{"compound": "F-covered amorphous HfO2 (6.7 F atoms/nm²)", "system": "ligand transfer F* + Al(C2H5)3 → C2H5* + AlF(C2H5)2, which hands C2H5 to a top Hf atom (originally bonded to 5 F and 1 O), 1.19 nm² slab cell", "method": "r²SCAN+rVV10", "remark": "one patch of a glass that a learned potential made; the surface is metastable, as it has a lower form", "C-Hf separation at the saddle point (bond formed in the reaction) [angstrom]": 2.42, "Al-F separation at the saddle point (bond formed in the reaction) [angstrom]": 1.80, "aluminum-carbon distance in the transition-state geometry, for the bond that breaks [angstrom]": 2.28, "fluorine-hafnium distance in the transition-state geometry, for the bond that breaks [angstrom]": 2.12, "ν_imag of the transition state (lower bound) [cm^-1]": 80}
{"compound": "structurally rearranged model of a-Si3N4 with F and NH species", "system": "one impact of a neutral 25 eV Ar atom, projectile launched perpendicular to the surface, aimed to miss hydrogen 1.0 Å deep by 0.33 Å and nitrogen 1.8 Å deep by 0.78 Å, 0 K substrate, depths taken from the highest host atom, negative above it", "method": "r²SCAN molecular dynamics", "remark": "the total energy wasn't well conserved; one trajectory, not a mean; a learned potential made the glass", "potential energy change at 1.2 fs [eV]": -0.03, "potential energy change at 7.1 fs [eV]": 0.07, "potential energy change at 13 fs [eV]": 1.10, "potential energy change at 19.1 fs [eV]": 4.98, "potential energy change at 23.4 fs [eV]": 8.05, "potential energy change at 26.9 fs [eV]": 9.16}
{"compound": "breaking of the Ge-Ge bond by HF in aqueous solution (SiGe modeled as the cluster Ge(SiH3)2(OH)-GeH3)", "system": "with 3 extra water molecules treated explicitly, 1 mol L⁻¹ etchant, direct pathway involving no adduct", "method": "r²SCAN-D4/SMD//B3LYP-D4", "remark": "this method missed its lab check", "reactant-complex free energy at 25 °C, referenced to the free reactants [kJ/mol]": 14.6, "ΔGTS vs. isolated reactants (Ge–F formation + Ge–Ge scission + 4 H transfers, T = 25 °C) [kJ/mol]": 131.8, "Gibbs energy ΔG of the post-reactive complex relative to the reactants at infinite separation (25 °C) [kJ/mol]": 13.3}
{"compound": "HfSiO4", "space_group": "I41/amd", "system": "vacancy of O next to interstitial H, charge -2, spin 1/2, about C1 symmetry, nucleus: H with 2 Hf at 1.86 to 2.02 Å, 1 Si at 2.01 Å and 1 O at 2.11 Å, part of the defect, 1.86 Å from the atom with the most spin", "method": "r²SCAN on HSE06 geometries", "¹H isotropic hyperfine coupling constant [MHz]": -8.54, "axial component b of the ¹H hyperfine tensor (with A∥ = a + 2b) [MHz]": -5.96, "local spin population from Voronoi analysis [electrons]": 0.120}
{"compound": "the reaction cyclo[CH(O)CH2CH2CHCHCH]* → chd* + O* on Ru(0001)", "system": "chd: 1,3-cyclohexadiene", "method": "RPBE//rev-vdW-DF2", "Ea from the adsorbed reactant [eV]": 0.65}
{"compound": "gaseous trifluoroiodomethane (CF3I)", "system": "I atom (bonded to C), gas phase, single molecule", "method": "HSE06 ΔSCF on r²SCAN+rVV10 geometries", "I 3d5/2 XPS binding energy on the vacuum scale with single-line experimental calibration [eV]": 627.70, "ΔBE(I 3d5/2) vs. I bonded to H in HI(g) [eV]": 0.14}
{"compound": "gaseous Ru(acac)", "system": "name: (acetylacetonato)ruthenium", "method": "PBE0-D3(BJ)//ωB97X-D3(BJ)", "remark": "a ground state's spin is unsure", "quartet–doublet electronic energy gap (EQ − ED) [eV]": 0.11}
{"compound": "bare β-Ga2O3(010)", "system": "reaction HfCl4 → HfCl3* + Cl* (dissociative adsorption), in-plane supercell area 1.37 nm²", "method": "HSE06-D3(BJ)//r²SCAN+rVV10", "remark": "r2SCAN+rVV10 missed its lab check on barriers", "activation energy from the adsorbed state [eV]": 0.16, "apparent barrier referenced to separated reactants [eV]": -3.88, "ΔE‡_rev [eV]": 0.37}
{"compound": "Al_W in a-Ru46W28N26", "system": "mean across local environments, one per site", "method": "DFT-r2SCAN", "remark": "not checked against measurements; a learned potential made the glass; only 1 site gave a value; sites were chosen for an easy hop of the host's atom", "Eb(solute–V_W), neighbouring pair, positive for attraction [eV]": 0.27}
{"compound": "the (30-32)[1-210] symmetric tilt grain boundary in AlB2-type TiB2", "method": "DFT-PBEsol", "remark": "not checked against measurements; the cut leaves faces that lie above the crystal's plain ones", "separation energy [J/m²]": 7.07}
{"compound": "Al(C2H5)2F* dissociation into Al(C2H5)F* and C2H5* on the Al/Co-terminated CoAl(110) surface", "method": "harmonic transition-state theory on rev-vdW-DF2", "remark": "this method missed its lab check on barriers", "log10 kf(200 °C) in s⁻¹": 12.6, "log10 kf(300 °C) in s⁻¹": 12.6, "log10 kf(400 °C) in s⁻¹": 12.6, "log10 of the reverse rate constant in s⁻¹ at 300 °C, per site at unit coverages": 8.3, "log₁₀ of the surface reaction probability per collision from the gas phase at 300 °C": 0.0}
{"compound": "fragmentation of adsorbed Nb(CH3)2Cl into Nb(CH3)Cl and CH3 adspecies on Si-terminated NbSi2(10-12)", "method": "harmonic transition-state theory on r²SCAN+rVV10//rev-vdW-DF2", "remark": "the same calculation in rev-vdW-DF2 missed its lab check on barriers; the surface itself rearranges", "log10 kf(200 °C) in s⁻¹": 6.4, "log10 kf(300 °C) in s⁻¹": 7.5, "log10 kf(400 °C) in s⁻¹": 8.3}